Computed values

crystal & method & remark & result \\
\hline
splitting of CH2NH* into CH2* + NH* on the mixed aluminum/rhodium-terminated RhAl(110) surface & r2SCAN+rVV10//rev-vdW-DF2 & the same calculation in rev-vdW-DF2 missed its lab check & activation barrier relative to the adsorbed reactant 1.01 eV; transition-state energy relative to the gas-phase reactant -0.52 eV \\
Zr on Mo's site beside a vacancy of Te in free-standing monolayer 2H-MoTe2 & r2SCAN+rVV10 & a lower bound, as the guest's own compounds aren't counted; not checked against measurements & uncharged-defect formation energy (Mo-rich, μ_Zr from bulk hcp Zr) 0.87 eV; uncharged-defect formation energy (Te-rich, μ_Zr from bulk hcp Zr) 0.54 eV \\